Simulation summary

cleavage of the TaH2F2–F bond in gas-phase TaH2F3
functional: CCSD(T)//ωB97X-D3(BJ)
remark: not checked against measurements
BDE at 0 K: 5.77 eV